Calculated properties

MoTiSe2Te2, freestanding sheet; r2SCAN (remark: doubtful); work function: 5.0 eV
TaAlMn2O6 (space group Fm-3m), using the Mg2AlTaO6 cell parameters; PBEsol+U; total magnetic moment per atom: 1.0 Bohr magnetons per atom